DFT results

| compound | symmetry | system | method | remark | result |
|---|---|---|---|---|---|
| the gas-phase reaction W(OEt)6 + NH3 → W(NH2)(OEt)5 + EtOH | - | - | transition-state theory on ωB97M(2)//PBE0-D3(BJ) | not checked against measurements; the barrier from the reactants' complex may be much higher | log10 of the rate per molecule in s⁻¹ under 100 Pa of the co-reactant (200 °C) -10.4; log10 of the rate per molecule in s⁻¹ under 100 Pa of the co-reactant (300 °C) -8.3; log10 of the rate per molecule in s⁻¹ under 100 Pa of the co-reactant (400 °C) -6.8 |
| YF3(010) | - | ligand transfer F* + AlCl(CH3)2 → CH3* + AlFCl(CH3), which hands CH3 to a top Y atom (originally bonded to 8 F), 1.66 nm² surface cell | RPBE//r2SCAN+rVV10 | r2SCAN+rVV10 missed its lab check on barriers; a higher saddle may lie on the way; a lower path may exist | activation barrier (from the adsorbed state) 1.54 eV; transition-state energy (relative to the separated reactants) 1.20 eV; reverse barrier (from the adsorbed products) 1.00 eV; overall barrier (largest rise from any state to a later one, desorption included) 1.54 eV |
| Ge | Fd-3m, #227 | uniaxial strain εzz, z ⊥ (110), εxx = εyy = εxy = 0 | r2SCAN meta-GGA | - | true tensile stress (at 1.2% tensile strain) 1.76 GPa; true tensile stress (at 3% tensile strain) 4.12 GPa; true tensile stress (at 6% tensile strain) 7.46 GPa; true tensile stress (at 9% tensile strain) 9.98 GPa; true tensile stress (at 12% tensile strain) 12.0 GPa; true tensile stress (at 15% tensile strain) 13.4 GPa |
| zinc- and titanium-codoped wurtzite AlN, with 25% and 25% of cation sites occupied, respectively | - | stress-free, single Al24Zn12Ti12N48 special quasirandom structure, collective polarization reversal through the hexagonal-BN-like intermediate | r2SCAN+rVV10 | this method missed its lab check; real films switch at far lower fields | intrinsic coercive field from the path's steepest slope (forward) 15.8 MV/cm; intrinsic coercive field from the path's steepest slope (backward) 14.9 MV/cm |
| hydroxylated α-Al2O3(0001) slab carrying 15.3 bridging OH groups per square nanometer of surface | - | Si atom (bonded to 2 H, and to O of the surface) of intact adsorbed SiH2, adsorbate coverage of 0.73 per nm² | r2SCAN on r2SCAN+rVV10 geometries | - | Bader charge of Si (ground state) 1.44 e; Bader charge of Si (with the core hole, counting its charge) 1.22 e; adsorbate's gain of Bader electrons with the core hole (which overstates the charge transfer) 0.36 |
| the gas-phase dissociative electron attachment e⁻ + B(tBu)Cl2 → B(tBu)Cl⁻ + Cl | - | - | ωB97M-V//ωB97X-D3(BJ) | not checked against measurements | thermochemical threshold energy at 0 K 4.53 eV |
| the gas-phase reaction Cr(iPr-amd)3 + H2O → Cr(OH)(iPr-amd)2 + HiPr-amd | - | iPr-amd: N,N'-diisopropylacetamidinato | r2SCAN-D4//PBE0-D3(BJ) | not checked against measurements | reaction enthalpy at 298 K 59.9 kJ/mol |
| HfO2 | P21/c, #14 | cleavage fracture on (100) planes, baddeleyite form, cell edges a < b < c, 100° between a and c, bulk layer spacing 0.72 Å at the cut, each face ending in oxygen | r2SCAN meta-GGA | - | rigid separation energy (at a rigid opening of 0.15 Å) 0.219 J/m²; rigid separation energy (at a rigid opening of 0.3 Å) 0.712 J/m²; rigid separation energy (at a rigid opening of 0.45 Å) 1.306 J/m²; rigid separation energy (at a rigid opening of 0.6 Å) 1.905 J/m²; rigid separation energy (at a rigid opening of 0.8 Å) 2.625 J/m²; rigid separation energy (at a rigid opening of 1.05 Å) 3.341 J/m² |